Calculations on a vacancy of As next to a vacancy of Ga in zinc-blende GaAs (F-43m) (charge +1, spin 1/2, about Cs symmetry, nucleus: As with 4 Ga at 2.45 to 2.47 Å, 4.06 Å from the atom with the most spin) with PBEsol on HSE06 geometries (remark: sensitive to the k-mesh; the isotropic part lacks core polarization; in a test radical the isotropic part was over 25% off the all-electron value) yield an isotropic part of the ⁷⁵As hyperfine interaction of 12.9 MHz and a b(⁷⁵As) (anisotropic hf term, A∥ = a + 2b) of 15.8 MHz.